DFT results

Formula  Space group  Functional  Result
tetragonal ZnNa2Ge2Se6  I4/mcm  r2SCAN+rVV10  percentage change in lattice constant a for a volume change of 1% 0.41; % change in c per 1% change in cell volume 0.18
tetragonal GaCd2CuTe4  I-42m  r2SCAN+rVV10  percentage change in lattice constant a for a volume change of 1% 0.36; % change in c per 1% change in cell volume 0.28
monoclinic HfS3  P2_1/m  r2SCAN+rVV10  percentage change in lattice constant a for a volume change of 1% 0.24; percent change in lattice parameter b per 1% change in volume 0.13; % change in c per 1% change in cell volume 0.63
tetragonal Ga3Ti2  P4/m  DFT-r2SCAN  percentage change in lattice constant a for a volume change of 1% 0.34; % change in c per 1% change in cell volume 0.32
SrBe2N2  I4/mcm  DFT-r2SCAN  percentage change in lattice constant a for a volume change of 1% 0.18; % change in c per 1% change in cell volume 0.64
rhombohedral CaGeB2O6  R-3  DFT-r2SCAN  percentage change in lattice constant a for a volume change of 1% 0.19; % change in c per 1% change in cell volume 0.62
trigonal Ga2BaH2  P-3m1  DFT-r2SCAN  percentage change in lattice constant a for a volume change of 1% 0.24; % change in c per 1% change in cell volume 0.53
α-Hf2O9P2  -  DFT-r2SCAN  percentage change in lattice constant a for a volume change of 1% 0.49; percent change in lattice parameter b per 1% change in volume -0.01; % change in c per 1% change in cell volume 0.74
hexagonal Al9Ni2Sr  P6/mmm  DFT-r2SCAN  percentage change in lattice constant a for a volume change of 1% 0.32; % change in c per 1% change in cell volume 0.35
monoclinic V3ScO9  C2/c  DFT-r2SCAN  percentage change in lattice constant a for a volume change of 1% 0.45; percent change in lattice parameter b per 1% change in volume 0.14; % change in c per 1% change in cell volume 0.46
monoclinic ZrCl4  P2/c  r2SCAN+rVV10  percentage change in lattice constant a for a volume change of 1% 0.37; percent change in lattice parameter b per 1% change in volume 0.41; % change in c per 1% change in cell volume 0.18
güggenite (MgCu2O3)  -  DFT-r2SCAN  percentage change in lattice constant a for a volume change of 1% 0.07; percent change in lattice parameter b per 1% change in volume 0.39; % change in c per 1% change in cell volume 0.54
rhombohedral CdMgO2  R-3m  DFT-r2SCAN  percentage change in lattice constant a for a volume change of 1% 0.36; % change in c per 1% change in cell volume 0.29
rhombohedral AlTi2C  R3m  DFT-r2SCAN  percentage change in lattice constant a for a volume change of 1% 0.32; % change in c per 1% change in cell volume 0.37
Fe2P-type Pd2Ge  -  DFT-r2SCAN  percentage change in lattice constant a for a volume change of 1% 0.20; % change in c per 1% change in cell volume 0.59
rhombohedral Hg5Se4S  R3m  r2SCAN+rVV10  percentage change in lattice constant a for a volume change of 1% 0.34; % change in c per 1% change in cell volume 0.32
NbCrSi  P-62m  DFT-r2SCAN  percentage change in lattice constant a for a volume change of 1% 0.33; % change in c per 1% change in cell volume 0.34
V3CAs  Cmcm  DFT-r2SCAN  percentage change in lattice constant a for a volume change of 1% 0.28; percent change in lattice parameter b per 1% change in volume 0.58; % change in c per 1% change in cell volume 0.14
pilsenite (Bi4Te3)  -  r2SCAN+rVV10  percentage change in lattice constant a for a volume change of 1% 0.20; % change in c per 1% change in cell volume 0.61
hexagonal NiLaP  P6_3/mmc  DFT-r2SCAN  percentage change in lattice constant a for a volume change of 1% 0.27; % change in c per 1% change in cell volume 0.45
tetragonal Pd2YO4  I4_1/a  DFT-r2SCAN  percentage change in lattice constant a for a volume change of 1% 0.39; % change in c per 1% change in cell volume 0.22